orthorhombic VRuCoPd (space group Pmmm, #47) by PBEsol → bulk modulus K 268 GPa
TaTiCo6 (space group Pmm2) by r²SCAN (remark: doubtful) → bulk modulus K 187 GPa
triclinic C6H12CuN2O8 (space group P-1, #2) by r²SCAN+D3(BJ) → bulk modulus K 18 GPa
TaPt2 (space group Fd-3m) by PBEsol → bulk modulus K 283 GPa
tetragonal Pd5Cu (space group P4/mmm, #123) by PBEsol → bulk modulus K 199 GPa
trigonal HgMg3S3Te (space group P3m1, #156) by PET-MAD-S 1.6+D3(BJ) (machine-learned potential) → bulk modulus K 51 GPa
tetragonal GdSnO (space group P4/nmm, #129) by MACE-MPA-0 (machine-learned potential) → bulk modulus K 74 GPa
monoclinic TaRh (space group P21/m, #11) by PET-OMat-S (machine-learned potential) → bulk modulus K 224 GPa
rhombohedral CsNa2Bi (space group R3m, #160) by SevenNet-0 (machine-learned potential) → bulk modulus K 10 GPa
Rh4Zn3Bi (space group I4/mmm) by PET-MAD-S 1.6 (machine-learned potential) → bulk modulus K 161 GPa
rhombohedral BaGe7P12 (space group R-3, #148) by PBEsol → bulk modulus K 46 GPa
orthorhombic La2ZrSn2 (space group Immm, #71) by r²SCAN → bulk modulus K 64 GPa
monoclinic InAl3STe5 (space group Cm, #8) by rVV10 → bulk modulus K 25 GPa
C13H17F2N5O2Pt (space group P-1) by rVV10 → bulk modulus K 14 GPa
orthorhombic Ru2PtNiSi4 (space group Amm2, #38) by PET-OMat-S (machine-learned potential) → bulk modulus K 194 GPa
cubic LuCu6S8 (space group Fm-3m, #225) by PBEsol → bulk modulus K 74 GPa
tetragonal Mn2Fe3Co5 (space group P4/mmm, #123) by PBEsol → bulk modulus K 209 GPa
cubic NbRh3B (space group Pm-3m, #221) by PBEsol → bulk modulus K 259 GPa
tetragonal MoNi3Cu4 (space group P-4m2, #115) by PBEsol → bulk modulus K 203 GPa
orthorhombic TaSn2 (space group Fddd, #70) by PET-OMAD-S (machine-learned potential) → bulk modulus K 108 GPa
hexagonal NbAuGa (space group P-6m2, #187) by r²SCAN → bulk modulus K 173 GPa
rhombohedral Hg3Zn2S5 (space group R3m, #160) by Stillinger-Weber (force field) → bulk modulus K 83 GPa
rhombohedral CsRhS2 (space group R3m, #160) by BEEF-vdW → bulk modulus K 59 GPa
orthorhombic WCu3 (space group Immm, #71) by r²SCAN → bulk modulus K 214 GPa